* BiScSe2Te [R3m, No. 160]: PBE+D3(BJ) hole eff. mass (directional harmonic avg.) 0.246 m₀, Voigt–Reuss–Hill shear modulus 25.06 GPa, polycrystalline Young's modulus (Hill) 62.42 GPa, second-order elastic constant C11 84.34 GPa, second-order elastic constant C12 23.31 GPa
* W2MoO6 [P3m1]: DFT (r2SCAN) hole eff. mass (directional harmonic avg.) 0.466 m₀
* ordered Hf0.5Ti0.5O2 [Pmc21, No. 26], +0.75% biaxial strain in the (100) plane: DFT (PBEsol) hole eff. mass (directional harmonic avg.) 3.535 m₀, total energy per atom referenced to zero strain 0.865 meV atom⁻¹, ⟨σ_∥⟩ (tension positive) 1.093 GPa
* GeSi5C6 [P31m, No. 157]: DFT-LDA hole eff. mass (directional harmonic avg.) 0.715 m₀
* NaSbBr4, isolated sheet: AM05 (remark: doubtful) hole eff. mass (directional harmonic avg.) 2.259 m₀
* Sr2BaCl6 [P-6, No. 174]: BLYP (remark: doubtful) hole eff. mass (directional harmonic avg.) 1.401 m₀
* AlInMgO4 [Imma, No. 74]: r²SCAN+D3(BJ) hole eff. mass (directional harmonic avg.) 1.424 m₀
* Be2Zn3S3Se2 [R3m]: DFT (r2SCAN) hole eff. mass (directional harmonic avg.) 0.495 m₀
* YTaO4 (yttrium orthotantalate) [Cmmm, No. 65]: DFT (r2SCAN) hole eff. mass (directional harmonic avg.) 2.298 m₀
* h-boron nitride [P63/mmc, No. 194], at 3 GPa: GFN1-xTB (tight binding) (remark: doubtful) hole eff. mass (directional harmonic avg.) 1.282 m₀
* ordered Ga1.5Al0.5O3 [Cm, No. 8], -1.6% uniaxial strain along [010]: DFT (PBE) hole eff. mass (directional harmonic avg.) 3.382 m₀, total energy per atom referenced to zero strain 2.463 meV atom⁻¹, σ (uniaxial, tension positive) -4.487 GPa
* InScZnO4 [R3m], on the lattice of InGaZnO4: DFT-LDA hole eff. mass (directional harmonic avg.) 1.700 m₀
* La2Li2Si3O10 [I4/mmm, No. 139]: DFT (r2SCAN) hole eff. mass (directional harmonic avg.) 1.272 m₀
* SnSi5C6 [Pm, No. 6]: GFN1-xTB (tight binding) hole eff. mass (directional harmonic avg.) 0.894 m₀
* GaInSSe [P3m1, No. 156], +3% biaxial strain in the (0001) plane: PBE+D3(BJ) (remark: doubtful: the gap is so narrow that the bands may be inverted) hole eff. mass (directional harmonic avg.) 0.119 m₀
* ordered In0.5Ga1.5O3 [R3, No. 146], +1% biaxial strain in the (0001) plane: DFT (PBEsol) hole eff. mass (directional harmonic avg.) 1.596 m₀, total energy per atom referenced to zero strain 2.383 meV atom⁻¹, ⟨σ_∥⟩ (tension positive) 3.982 GPa
* MgSnO3 [C2/m]: DFT (PBEsol) hole eff. mass (directional harmonic avg.) 2.730 m₀
* ordered Ge0.5Si0.5O2 [C2, No. 5], -0.75% biaxial strain in the (001) plane: DFT-LDA (remark: doubtful) hole eff. mass (directional harmonic avg.) 6.022 m₀
* HfSiO4 [Imm2], on the lattice of GeSiO4: TPSS (remark: doubtful) hole eff. mass (directional harmonic avg.) 1.817 m₀
* orthorhombic lanthanum dititanate [Cmc21, No. 36], -1.2% uniaxial strain along [010]: DFT (PBEsol) (remark: doubtful) hole eff. mass (directional harmonic avg.) 3.659 m₀
* BaSrTi2O6 (BST 50/50) [I4mm, No. 107]: DFT (PBEsol) (remark: doubtful) hole eff. mass (directional harmonic avg.) 1.162 m₀
* In2GeSiO7 [Cm, No. 8]: DFT (PBE) (remark: doubtful) hole eff. mass (directional harmonic avg.) 1.740 m₀
* ordered In0.5Ga0.5N [P3m1, No. 156], +2.4% shear strain between [0001] and [1-100]: PW91 hole eff. mass (directional harmonic avg.) 0.166 m₀
* Mo4S6SeTe [Pm, No. 6], at 2 GPa: GFN1-xTB (tight binding) (remark: doubtful: it relaxed to a cell whose proportions differ from the given one's by over 8%) hole eff. mass (directional harmonic avg.) 1.070 m₀